Simulation summary

| crystal | space group | case | functional | result |
|---|---|---|---|---|
| Ag1 F4 Pd1 | P21/c | - | DFT-PBEsol | density of states within about 0.4 eV of the Fermi energy 0.421 states/eV per atom |
| Cu2GeTe3 (copper germanium telluride) | Imm2 | - | PBEsol+SOC | density of states within about 0.4 eV of the Fermi energy 0.229 states/eV per atom |
| Au4 Y1 Zn3 | R-3m | - | DFT-r2SCAN | density of states within about 0.4 eV of the Fermi energy 0.350 states/eV per atom |
| Ba1 Ca2 Mg9 | R-3m | - | DFT-r2SCAN | density of states within about 0.4 eV of the Fermi energy 0.585 states/eV per atom |
| Ge1 Sc3 Te2 | C2/c | point defect Sb(Ge), 1/6 substitution | r2SCAN+rVV10 | density of states within about 0.4 eV of the Fermi energy 0.421 states/eV per atom |
| Ca2Pd4SnSi3 | P-4m2 | Ga substituting for Si (5-fold site), 1 in 12 | DFT-r2SCAN | density of states within about 0.4 eV of the Fermi energy 0.444 states/eV per atom |
| Hf1 N4 Ti2 Zr1 | R-3m | - | HSEsol | density of states within about 0.4 eV of the Fermi energy 0.313 states/eV per atom |
| Hf1 O9 Sr3 V2 | P-3m1 | - | BLYP | density of states within about 0.4 eV of the Fermi energy 0.245 states/eV per atom; spin polarization near the Fermi level 66.33 %; largest atomic spin magnetic moment 0.933 μB |